DFT results

Task: estimate the hybrid DFT (HSE06) result for a pair made of indium at the hafnium position and fluorine at the oxygen position in monoclinic hafnium oxide.
Answer: metastable transition level above valence band (-1/-2) 4.63 eV and metastable transition level below conduction band (-1/-2) 1.06 eV

Q: What does hybrid DFT (HSE06) give for a pair made of nitrogen at the oxygen position and hafnium at the aluminum position in alpha-alumina?
A: The metastable transition level above valence band (+3/+2) is 0.41 eV and the metastable transition level below conduction band (+3/+2) is 7.70 eV.

Task: estimate the DFT (r2SCAN) result for a pair made of hydrogen at an interstitial site and yttrium at the zirconium position in monoclinic ordered Hf0.5Zr0.5O2 in No. 7 (ordered alloy).
Answer: metastable transition level above valence band (0/-1) 4.58 eV and metastable transition level above valence band (-1/-2) 1.85 eV

Q: What does hybrid DFT (HSE06) give for a pair made of niobium at the zirconium position and carbon at the oxygen position in baddeleyite (zirconia) (remark: C_O–Nb_Zr(+7) may not be converged)?
A: The metastable transition level above valence band (+7/+6) is 2.71 eV and the metastable transition level below conduction band (+7/+6) is 2.49 eV.